Simulation summary

Calculations on a C atom (in C4H10Al; bonded to 2 H, C and Al, and to Hf of the surface) of reacted AlEt3 (split into C4H10Al (on Hf and O) and C2H5 (on Hf)) on pristine monoclinic HfO2(001) (0.95 nm⁻² coverage) with PBEsol ΔSCF on r²SCAN+rVV10 geometries (remark: its lab check passed, but had no case like this; the surface is metastable, as it has a lower form; other products may be lower) yield a C 1s binding energy (referenced to the vacuum level of the adsorbate-free surface, calibrated to one measured line) of 289.01 eV.